Computed values

When the reaction [C4H7O2]* + HfCp(NMe2)3 → NMe2* + [C4H7O2]Hf(C5H5)(NMe2)2 (HfCp(NMe2)3 = (cyclopentadienyl)tris(dimethylamido)hafnium) at a full inhibitor layer of butanoic acid (bound by nPrCOOH + OH* → C4H7O2* + H2O; 3.4 per nm²) on a-SiO2 (4.1 OH/nm²) (1.45 nm² cell) is calculated with r²SCAN+rVV10 (remark: not checked against measurements; from a constrained structure, not a true saddle; one patch of a glass that a learned potential made; the slab has a lower form), the transition-state energy relative to the separated reactants is 1.23 eV and the surface reaction barrier starting from the adsorbed state is 2.08 eV.